Crystal; Space group; System; Method; Remark; Highest optical phonon frequency at Γ [cm⁻¹]
PbGaIO6; P312, trigonal; +1% biaxial strain parallel to (0001), zero out-of-plane strain; r2SCAN meta-GGA; without LO-TO splitting; 684
ordered Cd0.75Hg0.25S0.75Te0.25; P3m1, trigonal; -; PET-OMAD-S (machine-learned potential); without LO-TO splitting; 286
Ru3WSi4; R3, rhombohedral; in the WRu3Ge4 lattice; SevenNet-l3i5 (machine-learned potential); without LO-TO splitting; 412
Hg2Zn2SSe3; R3m; -; Stillinger-Weber (force field); without LO-TO splitting; 418
SnPb3Se4; R-3m, rhombohedral; -; PET-OMAD-S (machine-learned potential); without LO-TO splitting; 144
CsMgBr3; P63/mmc; -; DFT (PBEsol); without LO-TO splitting; 329
ordered In0.75Al0.25Sb0.5As0.5; C2, monoclinic; at p = 1.5 GPa; DFT (PBEsol); without LO-TO splitting; 345
BiSeO; I4/mmm, tetragonal; -; HSE06 hybrid DFT; without LO-TO splitting; 406